First-principles data

Within r2SCAN meta-GGA, 193Ir Mössbauer spectroscopy of IrPdLiF<sub>6</sub> (space group P-31c) is found to have a quadrupole splitting (Ir) of -0.78 mm/s, a field gradient Vzz (Ir) of -5.06 ×10²¹ V/m² and a field gradient's asymmetry (Ir) of 0.00.
Within r2SCAN with HSE06 band edges, Cl on O's site in Mg3Nb6O11 (space group P-3m1) (site 2d at 1/3 2/3 0.81, in the growth that favours it most) (remark: further charges may be stable) is found to have a formation energy with Fermi level in mid gap of 0.89 eV.
193Ir Mössbauer spectroscopy of AlZnIr<sub>2</sub>Mn<sub>2</sub>Ti<sub>2</sub> (space group P-4m2) was studied in r2SCAN meta-GGA, where its quadrupole splitting (Ir) equals -0.47 mm/s, its field gradient Vzz (Ir) equals -2.95 ×10²¹ V/m² and its field gradient's asymmetry (Ir) equals 0.38.
Within HSE06 hybrid DFT, Tb at the Cu position in Cu2SiTe3 (space group Cc, #9) (at (0, 0.09, 0), Wyckoff 4a) (remark: further charges may be stable; 4f levels left out) is found to have a transition level above valence band (+2/0) of 0.15 eV and a transition level below conduction band (+2/0) of 0.72 eV.
Within HSE06 + spin-orbit coupling, holes in Bi<sub>2</sub>CaTe<sub>4</sub> (space group R-3m) is found to have a highest power factor over relaxation time (with a coefficient of at least 100 microvolt per K, 900 K) of 11 ×10¹⁰ W/(m K² s).
Within r2SCAN shifted to the HSE06 gap, W<sub>2</sub>AgBaO<sub>8</sub> (space group P-1) is found to have a refractive index at 589 nm of 1.86.
melt-quenched amorphous Se<sub>50</sub>As<sub>21</sub>Sb<sub>16</sub>Te<sub>13</sub> was studied in r2SCAN+rVV10, where its mean coordination equals 2.405.
YAuSnS3 (space group Pnma) was studied in r2SCAN meta-GGA, where its field gradient Vzz (Au) equals -48.7 ×10²¹ V/m², its field gradient's asymmetry (Au) equals 0.01, its quadrupole coupling size (Au) equals 644 MHz and its highest NQR line (Au) equals 322 MHz.
Within r2SCAN + spin-orbit coupling, Zn<sub>4</sub>Ni<sub>5</sub>Co (space group P4/mmm) is found to have a magnetic anisotropy constant of -0.014 MJ/m³ and a magnetic anisotropy energy of -0.0033 meV per magnetic atom.
Within r2SCAN meta-GGA, 197Au Mössbauer spectroscopy of GaAuY (space group Imm2) is found to have a quadrupole splitting (Au) of 3.93 mm/s, a field gradient Vzz (Au) of 37.0 ×10²¹ V/m² and a field gradient's asymmetry (Au) of 0.09.
Within r2SCAN+rVV10, NaHgInCl6 (space group P-31c) is found to have a field gradient Vzz (Hg) of 3.43 ×10²¹ V/m² and a field gradient's asymmetry (Hg) of 0.00.
197Au Mössbauer spectroscopy of AuAg<sub>3</sub>La (space group P2<sub>1</sub>/m) was studied in r2SCAN meta-GGA, where its quadrupole splitting (Au) equals -1.88 mm/s, its field gradient Vzz (Au) equals -17.7 ×10²¹ V/m² and its field gradient's asymmetry (Au) equals 0.02.
AlMn<sub>2</sub>V<sub>3</sub> (space group P4mm) was studied in r2SCAN meta-GGA, where its spin wave stiffness equals 2000 meV Å² and its exchange stiffness equals 26 pJ/m.
Within r2SCAN with HSE06 band edges, Si incorporated on the Al sublattice (SiAl) in Al<sub>3</sub>LiCs<sub>2</sub>F<sub>12</sub> (space group R-3m) (growth conditions giving the lowest defect formation energy) is found to have a formation energy with Fermi level at valence band top (charge +1) of -5.16 eV and a formation energy with Fermi level at valence band top (charge -1) of 10.08 eV.
Within r2SCAN meta-GGA, Mg6AuIn2 (space group P-62m) is found to have a field gradient Vzz (Au) of 17.5 ×10²¹ V/m², a field gradient's asymmetry (Au) of 0.00, a quadrupole coupling size (Au) of 231 MHz and a highest NQR line (Au) of 116 MHz.
Holes in Pb<sub>3</sub>Li<sub>8</sub> (space group R-3m) was studied in HSE06 + spin-orbit coupling, where its Seebeck coefficient at 300 K (doping 1e+21 per cm³) equals 3 μV/K.